Calculated properties

At the r2SCAN+rVV10//rev-vdW-DF2 level, CH2CCH2 on the (001) face of Al/Cu-terminated η2-CuAl in the b < c < a setting (remark: the same calculation in rev-vdW-DF2 missed its lab check on binding energies) shows a ΔG of adsorption at 200 °C and a pressure of 10 Pa, harmonic adsorbate model of -1.11 eV, a ΔG of adsorption at 300 °C and a pressure of 10 Pa, harmonic adsorbate model of -0.83 eV and a ΔG of adsorption at 400 °C and a pressure of 10 Pa, harmonic adsorbate model of -0.56 eV.
At the HSEsol level, Ga on Mg's site next to a vacancy of Mg in MgO (Fm-3m) (in its lowest form at each charge) (remark: the supercell may bias an open shell's anisotropy; not checked against measurements) shows a lowest eigenvalue of the elastic dipole tensor in charge state +1, with the Fermi level at the VBM (positive for lattice expansion) of -1.1 eV, a median eigenvalue of Pij for q = +1 and EF = Ev (positive = lattice expansion) of 0.6 eV and a largest elastic dipole eigenvalue at charge +1, Fermi energy at the valence-band maximum (positive if the lattice expands) of 1.8 eV.
At the PBE0-D3(BJ)/SMD//B3LYP-D4 level, the GeH(GeH3)2-H + Cl2 reaction (Ge–H oxidation, aqueous, Ge cluster model) (concerted oxidation with 3 additional explicit waters, etchant concentration 1 mol L⁻¹) (remark: this method missed its lab check; the change with temperature is unreliable; rough, as its top isn't a saddle; ωB97M-V's barriers for Ge and SiGe are far above those from measured etch rates) shows a log10 of the reaction rate per bond in 1/s from the Eyring equation at 80 °C with 1 M etchant of 8.0.
At the harmonic transition-state theory on RPBE//rev-vdW-DF2 level, the elementary step HN(CH3)2* → N(CH3)2* + H* on D0₂₃-type ZrAl3(110) with Al termination shows a lg(k_fwd/s⁻¹) at 200 °C of 4.4, a lg(k_fwd/s⁻¹) at 300 °C of 6.0, a lg(k_fwd/s⁻¹) at 400 °C of 7.1, a log10 of the backward rate constant in site⁻¹ s⁻¹ at 300 °C and unit coverages of 1.3 and a log10 of the reaction probability per gas-surface collision at 300 °C of -6.0.